| Formula | Case | Functional | Remark | BE(C 1s) relative to E_vac of the surface prior to adsorption (single-line experimental calibration) [eV] |
|---|---|---|---|---|
| hydroxylated α-cristobalite SiO₂(101) (single silanols, 4.9 OH/nm²) | C atom (in C12H15HfO; bonded to 3 H and C; one of 2 alike) of the adsorbed product of the step O-Hf(MeCp)2(OMe)* + H2O + H2O → O-Hf(MeCp)2(OH)* + MeOH + H2O (earlier: Hf(MeCp)2Me(OMe) binds at O-H and loses Me as CH4), 0.61 nm⁻² coverage | r²SCAN ΔSCF on r²SCAN+rVV10 geometries | its lab check passed, but had no case like this; the product may have lower forms | 290.70 |